DFT results

Calculations on Ba<sub>2</sub>NbO<sub>3</sub>N (space group Pnma, No. 62) (start: r²SCAN) with derived from DFT (r2SCAN) yield a r²SCAN bandgap before the G₀W₀ correction of 3.52 eV.
Calculations on ordered MgGe<sub>0.5</sub>Si<sub>0.5</sub>N<sub>2</sub> (space group Pmn2<sub>1</sub>, No. 31) with derived from DFT (r2SCAN) yield a r²SCAN bandgap before the G₀W₀ correction of 3.10 eV.
Calculations on SnP<sub>2</sub>Se<sub>6</sub> (space group R3, No. 146) with derived from DFT (r2SCAN) yield a r²SCAN bandgap before the G₀W₀ correction of 0.94 eV.
Calculations on Tl<sub>3</sub>HoS<sub>3</sub> (space group P2<sub>1</sub>/m, No. 11) with derived from DFT (r2SCAN) (remark: 4f levels left out) yield a r²SCAN bandgap before the G₀W₀ correction of 1.23 eV.
With derived from DFT (r2SCAN), we obtain for Sr<sub>5</sub>Ta<sub>4</sub>O<sub>15</sub> (space group P-3m1, No. 164) a r²SCAN bandgap before the G₀W₀ correction of 3.63 eV.
With derived from DFT (r2SCAN), we obtain for Cs<sub>2</sub>SO<sub>4</sub> (space group Pnma, No. 62) a r²SCAN bandgap before the G₀W₀ correction of 6.04 eV.
Calculations on Sc<sub>4</sub>Hf<sub>3</sub>O<sub>12</sub> (space group P-1, No. 2) with derived from DFT (r2SCAN) yield a r²SCAN bandgap before the G₀W₀ correction of 4.78 eV.
Calculations on rutile SnO<sub>2</sub> with derived from DFT (r2SCAN) yield a r²SCAN bandgap before the G₀W₀ correction of 1.85 eV.
With DFT (r2SCAN), we obtain for MgVO<sub>3</sub> (space group Cmcm, No. 63) (start: r²SCAN) a r²SCAN bandgap before the G₀W₀ correction of 1.94 eV.
Calculations on Y<sub>2</sub>Si<sub>2</sub>O<sub>7</sub> (space group Fd-3m, No. 227) with derived from DFT (r2SCAN) yield a r²SCAN bandgap before the G₀W₀ correction of 5.57 eV.
With derived from DFT (r2SCAN), we obtain for Ag<sub>2</sub>CdSiS<sub>4</sub> (space group Pc, No. 7) a r²SCAN bandgap before the G₀W₀ correction of 1.86 eV.
Calculations on MgZn2Se3 (space group Cc) with derived from DFT (r2SCAN) yield a r²SCAN bandgap before the G₀W₀ correction of 2.36 eV.